DFT results

At the ωB97X-D3(BJ) level, gaseous B(SiH3)Cl2 (name: dichloro(silyl)borane) shows a B-Si distance of 2.017 Å, a B-Cl distance (center to ligand) of 1.746 Å, a Cl-B-Cl angle of 118 degrees, a smallest Cl-B-Si angle of 120 degrees and a largest Cl-B-Si angle of 121 degrees.